DFT results

Formula  Symmetry  System  Theory  Remark  Result
Sr₂HfO₄  I4₁/acd, No. 142  O vacancy (V(O)), 16d site (0, 0.25, 0.29)  DFT-HSE06  further charges may be stable; The perfect crystal gains by a distortion that a defect or a carrier set off in another calculation, so it is probably unstable at 0 K, and these numbers are for the undistorted form  ε(+2/+1) − E_v 3.31 eV; E_c − ε(+2/+1) 2.25 eV; ε(+1/0) − E_v 4.15 eV; E_c − ε(+1/0) 1.40 eV
La₃InTe₆(110) surface  Cmc2₁, No. 36  terminated by Te over LaTe, from the bulk band edges  DFT-HSE06  -  VBM depth below vacuum 5.33 eV
wurtzite zinc monoxide  -  Cᵢ diffusion, charge state +4  RPA+ on r²SCAN's orbitals  this method missed its lab check  migration barrier in the (0 0 1) plane 1.49 eV
zinc-blende ZnSe  F-43m  Al on Zn's site next to Cl on Se's site  DFT-HSE06  -  metastable ε(+2/+1) − E_v 2.41 eV; metastable E_c − ε(+2/+1) 0.01 eV
RhVTe4  Cm  -  r²SCAN+rVV10  -  density of states at the Fermi energy including spin-orbit interaction 0.47 per eV per atom
Sc6MnSb2  P-62m  (10-10) surface, ending in Sc over Sb  DFT-r2SCAN  -  E_surf 1.08 J m-2
Ag₂InGaO₄  P3̄m1, No. 164  Ag vacancy (V(Ag))  r²SCAN with HSE06 band edges  -  no. of unpaired e⁻ (charge 0) 1; no. of unpaired e⁻ (charge -1) 0.00
In₂AlAs₃  I4̄m2, No. 119  (Al_In + In_Al) defect complex, charge: 0  r²SCAN+rVV10  -  defect formation energy E_form of a closely spaced antisite pair -0.09 eV
BaPd(SO₄)₂  C2/m, No. 12  H in an interstitial position (Hᵢ), defect formation energy minimized over growth conditions  r²SCAN with HSE06 band edges  -  midgap formation energy 1.10 eV
NbSe2  P-6m2  layer: kind 1 of 3  r²SCAN+rVV10  -  exfoliation energy normalised by in-plane area 23.7 meV/Å^2; layer exfoliation energy (ΔE_exf) 83 meV/atom; E_exf (lower-energy stacking) 24.2 meV/Å^2; ionization potential (IP) of the isolated layer 5.61 eV
LaZn₂Al(010) surface  Cmcm, No. 63  terminated by La over 2 Zn  DFT-r2SCAN  -  La surface-atom displacement along the outward normal, referenced to the slab center 0.03 Å
Cd8Te7Se  F-43m  In on Cd's site, site 16e at 0.13 0.13 0.13  r²SCAN+rVV10 with HSE06 band edges  -  ε(+1/0) − E_v 1.38 eV; E_c − ε(+1/0) 0.01 eV
TaVO₄(101̄) surface  P2₁/c, No. 14  terminated by 2 O over TaV, from the bulk band edges  r²SCAN+U  -  VBM depth below vacuum 6.46 eV
TaNb5C4  C2/m  (001) surface, ending in Nb over Nb and C  DFT-r2SCAN  -  work function φ 3.62 eV
Ba3Zr2S7  I4/mmm  (100) surface, ending in Ba3Zr2S7 over Ba3Zr2S7  r²SCAN+rVV10  -  Ba surface-atom displacement along the outward normal, referenced to the slab center -0.46 Å; Zr surface-atom displacement along the outward normal, referenced to the slab center -0.11 Å
delafossite CuScO2  R-3m  O vacancy  r²SCAN with HSE06 band edges  further charges may be stable  PL FWHM (300 K, electron capture, initial charge +1) 0.43 eV
garnet Y₃Al₅O₁₂  Ia3̄d, No. 230  vacancy-mediated Cl diffusion on the O sublattice, charge state +3  DFT-r2SCAN  -  3D migration barrier 2.31 eV; highest transition state energy for dopant hopping 1.82 eV
NbRh  P4/mmm, No. 123  neutral Nb vacancy (V(Nb)), Nb-rich  DFT-r2SCAN  -  E_f 2.10 eV
La₂Si₂O₇ (lanthanum pyrosilicate)  P1, No. 1  N-for-O substitution (N(O)), 1a site at (0.56, 0.63, 0.11)  DFT-HSE06  -  ε(+3/+2) − E_v 0.18 eV; E_c − ε(+3/+2) 5.98 eV; ε(0/-1) − E_v 2.04 eV; E_c − ε(0/-1) 4.12 eV
gamma-Ca2SiO4  Pnma  N on O's site, site 4c at 0.41 0.25 0.25, in the growth that favours it most  r²SCAN with HSE06 band edges  -  midgap formation energy 2.05 eV
LaAlGe  I41md  dilute Zn solute  DFT-r2SCAN  it replaces Al  E_sol at the solubility limit -0.15 eV; volume change -1.4 Å³ per solute atom
DyBi₂O₄Br(001) surface  P4/mmm, No. 123  terminated by half a layer of Br over Bi, from the bulk band edges  DFT-r2SCAN  4f levels left out  E_vac − E_CBM 5.18 eV
inverse perovskite Sr₃GeO  Pnma, No. 62  F-for-O substitution (F(O)), defect formation energy minimized over growth conditions  r²SCAN+rVV10 with HSE06 band edges  -  midgap formation energy 0.45 eV
Ca2CdI6  C2/m  -  r²SCAN+rVV10  -  monolayer EA 3.60 eV; monolayer thickness between outermost atomic centers 3.60 Å; relaxation strain of the exfoliated layer 0.0 %; bulk interlayer spacing 6.98 Å; closest atomic contact between neighboring layers 4.23 Å
CaY5Se6  C2/m  (001) surface, ending in CaY2 over 3 Se  DFT-r2SCAN  -  work function φ 3.64 eV
Ca₃Mn₂O₇(110) surface  Cmc2₁, No. 36  terminated by O (out of CaO) over Ca (out of CaO) and O, from the bulk band edges  r²SCAN+U  -  E_vac − E_CBM 4.53 eV
scheelite-type scandium orthovanadate  -  Sc vacancy (Vac(Sc)), defect formation energy minimized over growth conditions  r²SCAN with HSE06 band edges  -  E_f(q = +2, E_F = E_VBM) 3.35 eV; E_f(q = -1, E_F = E_VBM) 6.90 eV; E_f(q = -3, E_F = E_VBM) 9.49 eV
ordered W₀.₅Mo₀.₅S₂  Amm2, No. 38  antisite S on the W sublattice (S(W))  DFT-HSE06  -  ε(0/-1) − E_v 0.70 eV; E_c − ε(0/-1) 0.83 eV; ε(-1/-2) − E_v 1.35 eV; E_c − ε(-1/-2) 0.18 eV
Sr6PdPt  Amm2  -  r²SCAN+rVV10  -  exfoliation energy normalised by in-plane area 50.1 meV/Å^2; layer exfoliation energy (ΔE_exf) 272 meV/atom; monolayer density of states at the Fermi level 0.70 per eV per atom; work function difference ΔΦ between the two faces of the monolayer 0.01 eV; monolayer thickness between outermost atomic centers 4.54 Å
Ga₀.₆₃₃Mo₀.₃₆₇As  F4̄3m, No. 216  randomly mixed alloy  DFT-r2SCAN  The cell didn't keep the structure that is given, since its atoms moved up to 1.0 Å from their sites, so its values are those of a distorted form  average length of the gallium–arsenic bonds in this structure 2.47 Å; average length of the molybdenum–arsenic bonds in this structure 2.54 Å
rhombohedral lithium metaniobate  R3c, No. 161  Ti-for-Nb substitution (Ti(Nb))  DFT-HSE06  further charges may be stable  ε(+3/+2) − E_v 1.32 eV; E_c − ε(+3/+2) 3.80 eV; ε(+2/-1) − E_v 1.39 eV; E_c − ε(+2/-1) 3.74 eV
ZrSiO4  -  Li migration by the interstitial mechanism, zircon-type, charge +1  CCSD(T) embedded in RPA+  this method missed its lab check  activation energy for migration along [0 0 1] 0.08 eV